When GeO2 (P42/mnm) is measured, the formation enthalpy is -2 eV/atom (tetragonal, 298 K). Within PBE+D3(BJ), rutile germanium oxide (remark: doubtful: it includes the strain energy of another functional's geometry) is found to have an E_f of -1.72 eV atom⁻¹. B3 N2 P1 [Cmc2_1] was studied in MACE-MPA-0 (machine-learned potential), where its E_f equals -0.42 eV atom⁻¹. Within SevenNet-l3i5 (machine-learned potential), zinc-blende SiSn is found to have an E_f of 0.16 eV atom⁻¹. Hf1 Mo4 Zr1 [F-43m] was studied in DFT (r2SCAN) (remark: doubtful: it includes the strain energy of another functional's geometry), where its E_f equals -0.16 eV atom⁻¹.